When Hg₂Cd₂ZnTe₅ (space group C2, monoclinic) is calculated with HSE06, the computed band gap is 0.94 eV.
When In₄SnTe₇ (space group Pmn2₁, orthorhombic) is calculated with HSE06, the computed band gap is 1.53 eV.
We ran r2SCAN+U+rVV10 on bismuth nickel manganese oxide (Bi₂NiMnO₆) (space group C2/c, monoclinic) and found that its computed band gap is 1.39 eV.
When TiMo3Sb4O4F36 (space group P1) is calculated with HSE06, the computed band gap is 4.31 eV.
When Na₂AgSb (space group Cmcm, orthorhombic) is calculated with an optimally tuned hybrid with spin-orbit coupling, the computed band gap is 1.23 eV.
When TlAuTe₃ (space group C2/c, monoclinic) is calculated with HSE06 with spin-orbit coupling, the computed band gap is 0.87 eV.
We ran HSE06 on Cs2Mo3O10 (space group C2/c) and found that its computed band gap is 5.08 eV.
When MgHgSi₂P₄ (space group I4̄, tetragonal) is calculated with r2SCANh, the computed band gap is 2.27 eV.